DFT results

With optB88-vdW//rev-vdW-DF2, we obtain for cyclo[C(C(C)(CH2))CCHC(CH2)CHCH] adsorbed on Ru(10-15) (remark: the same calculation in rev-vdW-DF2 missed its lab check) a formation energy with CH4(g) and H2(g) as reference states of 7.96 eV.
With r2SCAN, we obtain for V_O in monoclinic HfO2 (P2_1/c, No. 14) (four-coordinate oxygen site, q = +2) (remark: a lower structure may have been missed; this charge state may not be the stable one) a distance of the nearest oxygen neighbor from the vacancy center of 2.19 angstrom, a distance of the 2nd closest O atom from the vacancy site of 2.31 angstrom, a hafnium–vacancy separation for the 2 closest hafnium atoms of 2.34 angstrom, a 3rd shortest vacancy–Hf distance of 2.39 angstrom, a separation between the vacancy and its 4th closest Hf atom of 2.42 angstrom and a 3rd shortest vacancy–O distance of 2.46 angstrom.
Calculations on O vacancy in a-InGaZnO4 (average over 5 sites, each O site surrounded by 3 In + 1 Zn) with HSE06 (remark: a learned potential made the glass; not checked against measurements; the RPA puts such levels lower in energy; some of its traps are shallow in r2SCAN, and may ionise in a larger cell) yield a trap depth E_c − E_t (2+/0) of 0.05 eV, a trap depth below E_C of the (+2/0) level, after any downhill migration hop in each charge state of -0.11 eV and a +2/0 charge transition level below the conduction-band edge, without any site change between charge states of 0.33 eV.
With transition-state theory on r2SCAN+rVV10, we obtain for the etch step (*N)2(*NH)Si(OH) + H2O(g) → (*N)2Si(OH)2···*NH2 (H2O adding across the Si-N back bond (to *NH), with a neighbouring group of the surface as the proton's relay) on β-Si3N4(0001) (NH2: 6.0 nm⁻², NH: 6.0 nm⁻²) (1.50 nm² surface cell) (remark: this method missed its lab check on barriers) a log10 of the rate of passage through the TS in s⁻¹ per free site from the gas-phase reactant at 1 Torr and 25 °C of -24.2, a log10 of the rate of passage through the TS in s⁻¹ per free site from the gas-phase reactant at 1 Torr and 250 °C of -13.3, a log10 of the rate of passage through the TS in s⁻¹ per free site from the gas-phase reactant at 1 Torr and 600 °C of -7.5, a log10 of the rate constant in s⁻¹ for passage from the adsorbed state through the TS at 25 °C of -22.8, a log10 of the rate constant in s⁻¹ for passage from the adsorbed state through the TS at 250 °C of -8.4 and a log10 of the rate constant in s⁻¹ for passage from the adsorbed state through the TS at 600 °C of -0.8.
Calculations on an ordered monolayer of the phosphonic acid C12H11O3P (R-PO(OH)2 → RPO3H* + H*, R = biphenyl-4-yl, H* on a surface anion) on clean alpha-Al2O3 (0001) (packing density 3.41 molecules/nm², 2 per supercell) with rev-vdW-DF2 (remark: this kind of calculation missed its lab check; such tilts were far too large; protons moved, so the layer isn't quite the equation's product; includes a rearrangement of the surface) yield an avg. tail tilt vs. surface normal of 34 °.
With CCSD(T)//ωB97X-D3(BJ), we obtain for the gas-phase dissociative electron attachment e⁻ + AlMe3(SMe2) → AlMe2(SMe2)⁻ + CH3 (remark: not checked against measurements; a ground state's spin is unsure) a reaction threshold energy from thermochemistry at 0 K of 3.13 eV.
With ωB97M-V//ωB97X-D3(BJ), we obtain for the gas-phase dissociation BrNO⁺ → NBr⁺ + O (remark: not checked against measurements) a reaction energy for dissociation at 0 K of 6.10 eV.
With r2SCAN+rVV10 with HSE06 band edges, we obtain for a Be substitutional on Mo in 2H-MoS2 (at the chemical-potential limit giving the lowest formation energy, Δμ(Be) = -2.47 eV, Δμ(Mo) = -2.97 eV (elemental references)) (remark: not checked against measurements) a defect formation energy ΔH_D,q (q = +1, E_F = E_V) of 4.30 eV, a defect formation energy ΔH_D,q (q = 0, E_F = E_V) of 4.26 eV, a defect formation energy ΔH_D,q (q = -1, E_F = E_V) of 4.70 eV, a defect formation energy ΔH_D,q (q = -2, E_F = E_V) of 5.71 eV and a defect formation energy with E_F halfway between the VBM and CBM of 3.96 eV.
Calculations on one CO2 molecule in non-crystalline SiO2 (saddle-point configuration at one amorphous cell's Si9O9 ring bottleneck, nearest atom 2.4 Å from the center in the gas-free matrix, minimum penetrant–matrix distance C–O 2.53 Å) with r2SCAN+rVV10 (remark: a learned potential made the glass) yield an atoms-in-molecules (AIM) net molecular charge of -0.02 e, a length of the molecule's longest bond of 1.169 angstrom, a greatest distance moved by any atom of the glass of 0.22 angstrom and a strain energy of the glass network of 0.08 eV.
With PBEsol, we obtain for the Σ49 (853)[-111] symmetric tilt grain boundary in bcc W (remark: the same calculation in r2SCAN missed its lab check) a grain boundary formation energy of 2.373 J/m².
Calculations on B at the Σ7 (321)[-111] symmetric tilt grain boundary in bcc Mo (one solute atom per 0.93 nm²) with PBEsol (remark: only its sign in r2SCAN was checked against measurements) yield a change in Griffith work of interfacial separation per solute atom (Rice-Wang, negative if embrittling), solute at the energetically preferred site on either fracture surface of 0.65 eV.
With a collision-limit estimate on PBE0-D3(BJ), we obtain for the gas-phase reaction BiCl2I → BiCl2 + I (remark: not checked against measurements) a maximum possible log10 k∞ at 200 °C, k∞ in s⁻¹ of -5.5, a maximum possible log10 k∞ at 300 °C, k∞ in s⁻¹ of -1.7 and a maximum possible log10 k∞ at 400 °C, k∞ in s⁻¹ of 1.0.